First-principles data

CsAg2TlCl4 [P2/m], in the unit cell of CsK2TlCl4 by r²SCAN → avg. NN distance r_NN 2.661 Å, avg. NN distance at the Ag site (6 neighbors) 3.120 Å
CaMnSn [P4/nmm], in the unit cell of CaRhSn by r²SCAN → avg. NN distance r_NN 2.874 Å, avg. NN distance at the Mn site (4 neighbors) 2.743 Å
Ni2PdSn [Cmcm], in the unit cell of Ni2AuSn by r²SCAN → avg. NN distance r_NN 2.611 Å, avg. NN distance at the Pd site (14 neighbors) 2.845 Å
CaC2 [C2/c], in the unit cell of SrC2 by HSE → avg. NN distance r_NN 1.715 Å, avg. NN distance at the Ca site (10 neighbors) 2.976 Å
ordered Cs0.5Rb0.5AgSe [P4mm], in the unit cell of CsRbNa2Se2 by r²SCAN → avg. NN distance r_NN 3.085 Å, avg. NN distance at the Ag site (4 neighbors) 2.852 Å
B2 RhIn, -3% equibiaxial strain in (001), other strain components zero by r²SCAN → avg. NN distance r_NN 2.720 Å, shortest Rh–neighbor distance in the first coordination shell 2.720 Å, first-shell Rh bond distance (max.) 2.720 Å
A15 V3Ga, shear strain of +3.6% between the [110] and [001] directions by r²SCAN → avg. NN distance r_NN 2.446 Å, shortest V–neighbor distance in the first coordination shell 2.374 Å, first-shell V bond distance (max.) 3.017 Å
ordered In0.25Ga0.75P0.5As0.5 [R3m], shear strain of +2.25% between the [0001] and [1-100] directions by HSE → avg. NN distance r_NN 2.430 Å, shortest P–neighbor distance in the first coordination shell 2.370 Å, first-shell P bond distance (max.) 2.549 Å
CuC2N3 [Cmcm], +2% biaxial strain in the (010) plane, other dimensions held by HSE06+D3 → avg. NN distance r_NN 1.291 Å, shortest Cu–neighbor distance in the first coordination shell 1.811 Å, first-shell Cu bond distance (max.) 1.811 Å
FeCd2Ag [P4/mmm], +3% equibiaxial strain in (001), other strain components zero by GGA-PBEsol → avg. NN distance r_NN 2.854 Å, shortest Ag–neighbor distance in the first coordination shell 2.953 Å, first-shell Ag bond distance (max.) 2.996 Å
ordered Cd0.25Hg0.5Zn0.25S [P3m1], in the unit cell of MgHg2ZnS4 by r²SCAN → avg. NN distance r_NN 2.447 Å, avg. NN distance at the Cd site (4 neighbors) 2.506 Å
Ba2CuO3 [Immm], +1.5% biaxial strain in the (001) plane, other dimensions held by r²SCAN → avg. NN distance r_NN 2.205 Å, shortest O–neighbor distance in the first coordination shell 1.912 Å, first-shell O bond distance (max.) 2.089 Å
Y2LuAlO6 [R-3], +2% equibiaxial strain in (10-10), other strain components zero by r²SCAN → avg. NN distance r_NN 2.034 Å, shortest Lu–neighbor distance in the first coordination shell 2.205 Å, first-shell Lu bond distance (max.) 2.228 Å
Ga3Al2N4P [R3m], +1% biaxial strain in the (10-10) plane, other dimensions held by r²SCAN → avg. NN distance r_NN 1.969 Å, shortest N–neighbor distance in the first coordination shell 1.906 Å, first-shell N bond distance (max.) 2.001 Å
ordered ZnSe0.25Te0.75 [R-3m], in the unit cell of Sn4SeTe3 by GGA-PBEsol → avg. NN distance r_NN 2.922 Å, avg. NN distance at the Zn site (6 neighbors) 3.123 Å
PbPtO4 [Cmmm], in the unit cell of SnPtO4 by r²SCAN → avg. NN distance r_NN 1.983 Å, avg. NN distance at the Pb site (6 neighbors) 2.098 Å